First-principles data

Calculations on a wurtz-kesterite Li$_{2}$ZnSnS$_{4}$(010) slab with r2SCAN+rVV10 yield an ionization potential of 6.49 eV.